Computed values

Q: What does DFT-r2SCAN give for a substitutional C impurity at the P site ($\mathrm{C_{P}}$) in YCo$_2$P$_2$ (yttrium cobalt phosphide) (P$\bar{3}$m1, trigonal) (site fraction 1/12)?
A: The lattice constant a is 3.685 Å, the lattice constant c is 6.320 Å, the mean distance from the doped site to its 4 nearest neighbours is 1.970 Å and the change in volume per atom is -2.163 %.

Task: estimate the DFT-r2SCAN result for a substitutional Ni impurity at the Ir site ($\mathrm{Ni_{Ir}}$) (next to 12 Ir) in Ir-Rh compound Ir$_3$Rh (P4/mmm, tetragonal) (site fraction 1/24).
Answer: lattice constant a 2.703 Å, lattice constant c 7.653 Å, mean distance from the doped site to its 12 nearest neighbours 2.686 Å and change in volume per atom -0.707 %

Task: estimate the DFT-r2SCAN result for a substitutional In impurity at the Mg site ($\mathrm{In_{Mg}}$) in Mg-Ag-Bi compound MgAg$_6$Bi (P$\bar{6}$m2, hexagonal) (site fraction 1/6).
Answer: lattice constant a 6.087 Å, lattice constant c 4.795 Å, mean distance from the doped site to its 12 nearest neighbours 3.030 Å and change in volume per atom 0.334 %

Q: What does DFT-r2SCAN give for a substitutional Hg impurity at the Zn site ($\mathrm{Hg_{Zn}}$) in Sc-Hf-Rh-Zn compound ScHf$_2$Rh$_4$Zn (R$\bar{3}$m, rhombohedral) (site fraction 1/4)?
A: The lattice constant a is 4.504 Å, the lattice constant c is 22.11 Å, the mean distance from the doped site to its 14 nearest neighbours is 2.964 Å and the change in volume per atom is 1.089 %.